First-principles data

Calculations on Mo(N(CH3)2)(NH3) adsorbed on Mo/N-terminated β-Mo2N(001) with RPBE//rev-vdW-DF2 (remark: the same calculation in rev-vdW-DF2 missed its lab check) yield a formation energy (against Mo(s), CH4(g), NH3(g) and H2(g)) of 2.73 eV.
Calculations on a shorted capacitor of tetragonal (P4mm) PbTiO3 (001) between SrO-ended SrRuO3(001) electrodes (17 cation planes thick, ending in TiO2, cubic perovskite SrRuO3 strained to fit the film, abrupt single-domain model, with Zr in place of all the outermost cations at its top interface, polarized toward the top interface, planes counted from the interface that the polarization points away from) with r²SCAN+rVV10 (remark: not checked against measurements) yield an out-of-plane polar cation-anion offset in cation plane 7 of 0.23 Å, an out-of-plane polar cation-anion offset in cation plane 8 of 0.28 Å, an out-of-plane polar cation-anion offset in cation plane 9 of 0.23 Å, an out-of-plane polar cation-anion offset in cation plane 10 of 0.28 Å, an out-of-plane polar cation-anion offset in cation plane 11 of 0.23 Å and an out-of-plane polar cation-anion offset in cation plane 12 of 0.28 Å.
Calculations on the reaction SiH3CH3(g) → SiH2CH3* + H* (dissociative adsorption; SiH2CH3 goes to the C atom and H to the Si atom) at an atom of a step's edge and a top atom bonded to it (bare Si and bare C) on otherwise H-covered 4H-SiC(000-1) with bilayer steps (2.62 nm² cell) with HSE06-D3(BJ)//r²SCAN+rVV10 (remark: not checked against measurements) yield an adsorption energy before reaction (negative if bound) of -0.65 eV and a reaction energy (from the separated reactants to the product) of -3.36 eV.
With PBEsol on rescaled r²SCAN geometries, we obtain for a free-standing (0001) slab, 1.11 nm thick, of MoP (space group P6̄m2, No. 187) (7 atomic layers, Mo-terminated on both sides, T = 300 K, transport along [11̄00]) (remark: not checked against measurements) a ballistic conductance per width (Fermi level shifted by -0.2 eV) of 11.9 G₀/nm, a ballistic conductance per width (Fermi level shifted by -0.1 eV) of 11.5 G₀/nm, a ballistic conductance per width (Fermi level shifted by +0.1 eV) of 9.44 G₀/nm and a ballistic conductance per width (Fermi level shifted by +0.2 eV) of 9.28 G₀/nm.
With r2SCAN meta-GGA, we obtain for a Pt_{Al} center in CuAu-ordered GaAlAs₂ (space group P4̄m2, No. 115) (ordered alloy) (remark: this charge state isn't settled) a distance from the Pt atom to its nearest neighbour, As (charge +1) of 2.41 Å, a displacement of the Pt atom from the lattice site (charge +1) of 0.17 Å, a distance from the Pt atom to its nearest neighbour, As (charge 0) of 2.42 Å, a displacement of the Pt atom from the lattice site (charge 0) of 0.16 Å, a distance from the Pt atom to its nearest neighbour, As (charge -1) of 2.43 Å and a displacement of the Pt atom from the lattice site (charge -1) of 0.15 Å.
With LAK with a full core hole on r²SCAN geometries, we obtain for an O atom (neighbours Ga at 1.84 Å (which has 4 O), Zn at 1.94 Å (4 O), In at 2.08 Å (5 O); 3.46 Å from the defect) at an O vacancy (charge +2; the missing O was bonded to 3 In and 1 Zn; nearest metals Zn at 2.1 Å, In at 2.5 Å, In at 2.8 Å, In at 2.9 Å and Zn at 3.2 Å) in amorphous oxide with a metal composition of In:Ga:Zn = 5:1:3 (remark: such values missed their lab check; a learned potential made the glass; includes a lasting rearrangement of the glass) a shift of the onset of the O K-edge absorption (relative to the same atom without the defect) of -0.35 eV and a shift of the centroid of the O K-edge absorption (relative to the same atom without the defect) of 0.19 eV.
Calculations on the gas-phase dissociative electron attachment e⁻ + GaMeF2 → GaMeF + F⁻ with B2GP-PLYP-D3(BJ)//ωB97X-D3(BJ) (remark: not checked against measurements) yield a thermochemical threshold energy at 0 K of 2.15 eV.
Calculations on tris(dimethylamino)silane adsorbed on a full inhibitor layer of (dimethylamino)trimethylsilane (bound by SiMe3(NMe2) → SiC5H14N* + ½ H2; 1.9 per nm²) on clean Ru(0001) surface (surface cell area 1.57 nm²) with optB88-vdW//r²SCAN+rVV10 (remark: not checked against measurements) yield a molecular adsorption energy (negative if bound) of -0.71 eV.
With RPBE, we obtain for Sn at the bcc Mo Σ5 (210)[001] symmetric tilt GB (one solute per 0.89 nm² of boundary area) (remark: only its sign in r2SCAN was checked against measurements) a Rice-Wang change in the work of separation per solute atom (negative if embrittling) (solute at its most stable site on either fracture surface) of -1.97 eV.
Calculations on the polar Pca2₁ phase of Hf₀.₅Zr₀.₅O₂ with 3.12 cat.% Mg and compensating vacancies on 1.56% of O sites ((111) thin film, in-plane biaxial strain -1%, one Zr₁₆Hf₁₅MgO₆₃ quasirandom supercell, homogeneous ferroelectric switching along the polar/spacer layer-exchange path) with DFT-LDA (remark: the same calculation in r2SCAN+rVV10 missed its lab check; real films switch at far lower fields) yield an intrinsic coercive field from the path's steepest slope (forward) of 10.5 MV/cm and an intrinsic coercive field from the path's steepest slope (backward) of 8.7 MV/cm.
Calculations on an S atom (in F2S; bonded to 2 F, and to O of the surface) of reacted SF4 (split into F2OS (with O from the slab, with no bond to the surface), HF (with H from the slab, with no bond to the surface) and F (on Al)) on a-Al₂O₃ with OH coverage of 7.2 nm⁻² (areal coverage of 0.90 per square nanometer) with r²SCAN ΔSCF on r²SCAN+rVV10 geometries (remark: not checked against measurements; one small patch, and a learned potential made the glass; the surface is metastable, as it has a lower form; other products may be lower) yield an initial-state part of the S 2p3/2 shift (relative to S bonded to 4 F in gaseous SF4) of -2.08 eV.
With ωB97M-V//r²SCAN+rVV10, we obtain for the reaction O-H* + ZrCl4 → O-ZrCl3* + HCl on amorphous SiO2 with 4.1 OH per nm² (1.45 nm² cell) (remark: r2SCAN+rVV10 missed its lab check on barriers; one patch of a glass that a learned potential made; the slab has a lower form) an activation barrier (from the adsorbed state) of 0.73 eV and a transition-state energy (relative to the separated reactants) of -0.69 eV.
Calculations on the aqueous oxidation of the Si-H bond of Si(SiH3)3-H (a cluster model of silicon) by H2O2 with NH3 (nonconcerted oxidation, 3 additional explicit H₂O, 1 M preformed etchant complex) with LC-ωPBE-D3(BJ)/SMD//B3LYP-D4 (remark: this method missed its lab check) yield a Gibbs energy barrier at 25 °C (largest rise from the reactants or any minimum reached first) of 151.4 kJ/mol and a log10 of the Eyring rate per bond in s⁻¹ (25 °C, 1 mol/L of preassociated etchant) of -13.7.
With r2SCAN meta-GGA, we obtain for an O vacancy with added Cl near the interface of amorphous HfO2 on amorphous In3GaZn2O8 (0.5 Å into the amorphous In3GaZn2O8 from interface 1) (remark: one site in one model; not checked against measurements) a binding energy (positive if bound) relative to a free Cl atom (charge +1 before and after) of 3.91 eV and a binding energy (positive if bound) relative to a free Cl atom (Fermi level at the CBM of amorphous In3GaZn2O8) of 3.04 eV.
With transition-state theory on r²SCAN+rVV10, we obtain for Al/Pt(111) (single adatom) (remark: this method missed its lab check on barriers; the program warned about an electronic state) a rate per path of hopping in the easiest direction (25 °C) of 1.8e+08 s⁻¹, a rate per path of hopping in the easiest direction (100 °C) of 1.4e+09 s⁻¹, a rate per path of hopping in the easiest direction (250 °C) of 1.4e+10 s⁻¹ and a rate per path of hopping in the easiest direction (400 °C) of 5.3e+10 s⁻¹.
With HSE06 ΔSCF on r²SCAN+rVV10 geometries, we obtain for a Si atom (in SiH3; bonded to 3 H, and to O of the surface) of reacted SiH4 (split into SiH3 (on Hf and O) and H (on Hf)) on bare monoclinic-phase HfO₂ (001) substrate (areal coverage of 0.95 per square nanometer) (remark: not checked against measurements; the surface is metastable, as it has a lower form; other products may be lower) a core-level Si 2p3/2 binding-energy shift (relative to Si bonded to 4 H in gaseous SiH4) of 0.52 eV.
Calculations on the oxidative attack of H₂SO₅ on the Si–Si bond of Si(SiH₃)(OH)₂–SiH₃ (a cluster representing silicon) in water (microsolvated by 3 additional waters, 1 M etchant with its components preassociated, oxidation in a single step) with r²SCAN-D4/SMD//B3LYP-D4 (remark: this method missed its lab check) yield a Gibbs energy of the reactant complex relative to the separated reactants (25 °C) of 13.5 kJ/mol, a Gibbs energy of the transition state relative to the separated reactants (2 Si-O bonds form, Si-Si breaks, O-O breaks and H transfer, 25 °C) of 61.9 kJ/mol and a Gibbs energy of the product complex relative to the separated reactants (25 °C) of -527.8 kJ/mol.
Calculations on the gas-phase reaction [GeEt2]2 → 2 GeEt2 with a collision-limit estimate on PBE0-D3(BJ) (remark: not checked against measurements) yield a log10 of an upper bound on the high-pressure rate constant in s⁻¹ (200 °C) of 0.5, a log10 of an upper bound on the high-pressure rate constant in s⁻¹ (300 °C) of 3.9 and a log10 of an upper bound on the high-pressure rate constant in s⁻¹ (400 °C) of 6.2.
With r²SCAN+rVV10 on r²SCAN geometries, we obtain for the recoil ejection of F from the surface of initially bare Si(100), with buckled dimers (p(2×2)), then modified (added HF: 1.7 per nm²) (kick along the outward normal to the F atom, which has 1 F-Si bond to the surface and is outermost, 1.18 nm² cell at 0 K) (remark: the same calculation in r2SCAN missed its lab check on differences between elements' cohesive energies) a frozen-atom removal energy (to take neutral F far away with every atom frozen) of 5.83 eV.
Calculations on Ru on an Al site at the Σ9 (221)[11̄0] symmetric tilt grain boundary of CsCl-structured RuAl (one antisite atom per 0.80 nm²) with r2SCAN meta-GGA (remark: not checked against measurements) yield a Rice-Wang change in the work of separation per antisite atom (negative if embrittling) (antisite atom at its most stable site on either fracture surface) of 0.15 eV, a change in the work of separation per area (antisite atom at its most stable site on either fracture surface) of 0.03 J/m² and a free-surface segregation energy from a substitutional site in bulk RuAl (negative if bound) (antisite atom at its most stable site on either fracture surface) of -0.07 eV.
Calculations on initially bare Al(111), after adsorbing 10.9 S per nm² (0.83 nm² cell) with r²SCAN+rVV10 (remark: a rebuilt layer, which a real surface needn't reach; from a provisional projection) yield a mean ICOHP of the intact back bonds to Al before the modification (lifted surface Al bonded to 3 S of the added atoms) of -2.21 eV and a mean ICOHP of the intact back bonds to Al after the modification (lifted surface Al bonded to 3 S of the added atoms) of -4.46 eV.
With PBE0-D3(BJ)//ωB97X-D3(BJ), we obtain for the electron-capture-induced dissociation of vapor-phase La(OH) into OH and La⁻ (remark: not checked against measurements; an atom's spin-orbit lowering may be too small) a thermochemical threshold energy at 0 K of 4.80 eV.
With r2SCAN meta-GGA, we obtain for the O-site N dopant in amorphous InGaZnO (In/Ga/Zn = 3/2/1) (charge 0, with N bonded to Ga at 1.90 Å, Zn at 1.98 Å, In at 2.12 Å, Zn at 2.16 Å) (remark: a learned potential made the glass) a Bader charge of that N of -1.22 e.
Calculations on the reaction Hf(Me2amd)* + F* + H(Me2amd)(g) → Hf(Me2amd)2* + HF(g) (Me2amd = N,N'-dimethylacetamidinate) at a top Hf atom (originally bonded to 6 F) on HfF₄(100) (1.52 nm² supercell) with RPBE//r²SCAN+rVV10 (remark: not checked against measurements; a state may be metastable) yield a reaction energy of the ligand's uptake of 1.81 eV.